crystal & symmetry & system & theory & remark & energy relative to the R-3 order with 25% unlike pairs [meV/atom] \\
\hline
magnesium titanate & R-3 & R-3 chemical order, 62% hetero-pairs & r2SCAN & - & 86.39 \\
LiNbO3-type zinc metatitanate & - & - & MACE-MPA-0 (machine-learned potential) & - & 25.22 \\
CdSnO3 & R32 & R3 order with 75% unlike pairs & LDA & doubtful: it includes the strain energy of another functional's geometry & 38.38 \\
NiGeO₃ & R32 & R32 chemical order, 88% hetero-pairs & N12 & not the ground state; doubtful: it includes the strain energy of another functional's geometry & 45.28 \\